DFT results

HSEsol predicts that a tin-for-germanium substitution in VLi2GeO5 [P4/nmm] (substitution level 1/4) has a computed energy gap between occupied and unoccupied states of 3.165 eV, a total spin magnetic moment of the cell of 4 Bohr magnetons and a highest spin magnetic moment among all atomic sites of 0.768 Bohr magnetons.
HSE06 gives Nb3Ta3AsP5 [P1] a computed energy gap between occupied and unoccupied states of 0.123 eV.
HSE06 predicts that S substituting for P (site 1 of 5) in Al3B5P5As3 [P3m1] (1 in 15) has a computed energy gap between occupied and unoccupied states of 0.000 eV.
r2SCAN+D4 gives Zn substituting for B (site 1 of 6) in B8N3P4As [Pmm2] (12.5% Zn) a computed energy gap between occupied and unoccupied states of 0.000 eV.
r2SCAN gives a sulfur-for-phosphorus substitution (site 2 of 2) in In8N3P2As3 [Pm] (substitution level 1/4) a computed energy gap between occupied and unoccupied states of 0.000 eV.
HSE06 gives an arsenic-for-sulfur substitution in Hg2CdSSe2 [Cm] (substitution level 1/6) (remark: doubtful: the moment doesn't fit the electron count, so bands are partly filled on this k-mesh) a computed energy gap between occupied and unoccupied states of 0.000 eV, a total spin magnetic moment of the cell of 0.750 Bohr magnetons and a highest spin magnetic moment among all atomic sites of 0.210 Bohr magnetons.
sX-LDA gives a neutral yttrium vacancy in barium yttrium oxide [Cmcm] (supercell of 28 atoms) a computed energy gap between occupied and unoccupied states of 1.772 eV, a total spin magnetic moment of the cell of 3 Bohr magnetons and a highest spin magnetic moment among all atomic sites of 0.836 Bohr magnetons.
evGW0@r2SCAN predicts that a germanium-for-sulfur substitution (site 1 of 3) in GaCd2AgS4 [Pmn21] (substitution level 1/16) has a computed energy gap between occupied and unoccupied states of 1.132 eV.
PBEsol gives P substituting for S (next to 4 Cd) in Cd3HgS2Te2 [R3m] (1 in 8) a computed energy gap between occupied and unoccupied states of 0.000 eV.
PBEsol gives a neutral calcium vacancy in FeCa2SbO6 [P21/c] (supercell of 40 atoms) (remark: not the ground state) a computed energy gap between occupied and unoccupied states of 0.000 eV.
ωB97X gives Co substituting for Al in AgCdAlTe3 [Cm] (1 in 6) (remark: doubtful) a computed energy gap between occupied and unoccupied states of 3.479 eV and a total spin magnetic moment of the cell of 2 Bohr magnetons.
PBEsol gives cubic titanium disulphide [Fd-3m] a computed energy gap between occupied and unoccupied states of 0.000 eV.
PBEsol+D3(BJ) predicts that a lead-for-indium substitution (site 2 of 4) in Ga2In4AsSb5 [P3m1] (substitution level 1/12) has a computed energy gap between occupied and unoccupied states of 0.000 eV.
HSE06 predicts that a germanium-for-phosphorus substitution (3-fold site) in Zn2Cu2Ca3P4 [P-3m1] (substitution level 1/12) has a computed energy gap between occupied and unoccupied states of 0.000 eV.
rVV10 predicts that Br substituting for Se (3-fold site) in Sb6Se4Te5 [C2/m] (1 in 12) has a computed energy gap between occupied and unoccupied states of 0.000 eV.
LDA gives a platinum-for-silicon substitution in InSiTe3 [P-31m] (substitution level 1/6) a computed energy gap between occupied and unoccupied states of 0.000 eV.
r2SCAN predicts that a neutral Cu-on-In antisite in GdCu4In [F-43m] (24-atom cell) has a computed energy gap between occupied and unoccupied states of 0.000 eV.
HSE06 predicts that Bi substituting for Te in Ag2GeSeTe2 [Cm] (1 in 12) has a computed energy gap between occupied and unoccupied states of 0.000 eV.
LDA gives a neutral native arsenic interstitial in half-Heusler lithium zinc arsenide [F-43m] (supercell of 48 atoms) (remark: doubtful: the moment doesn't fit the electron count, so bands are partly filled on this k-mesh) a computed energy gap between occupied and unoccupied states of 0.000 eV.
r2SCAN gives PbTl2OsO6 [R-3] a computed energy gap between occupied and unoccupied states of 0.090 eV.
PBEsol gives a niobium-for-indium substitution (site 1 of 2) in indium orthovanadate-I (x_Nb = 25%) a computed energy gap between occupied and unoccupied states of 0.038 eV.
r2SCAN+D3(BJ) predicts that an antimony-for-tellurium substitution in ordered GaTe0.5Se0.5 [P-6m2] (substitution level 1/8) has a computed energy gap between occupied and unoccupied states of 0.000 eV.
PBEsol+D3 gives a neutral mercury vacancy (site 2 of 7) in ZnHg7Se3Te5 [Cm] (supercell of 48 atoms) a computed energy gap between occupied and unoccupied states of 0.000 eV.
HSE06 predicts that C substituting for N (site 2 of 5) in Sc7InN8 [Pmmm] (1 in 16) has a computed energy gap between occupied and unoccupied states of 0.000 eV.